zircon-type HfSiO$_4$, complex of a N substitutional on O and a H interstitial defect (N$_\text{O}$–H$_\text{i}$), charge 0, C1 symmetry, local vibrational mode: the 3rd highest of 3, a bend or wag of H across its bond to N, in a phonon gap
functional: r²SCAN
remark: its lab check passed, but had no case like this
change in harmonic vibrational frequency on ¹⁵N labelling of the ¹⁴N atom of the defect: -2.7 1/cm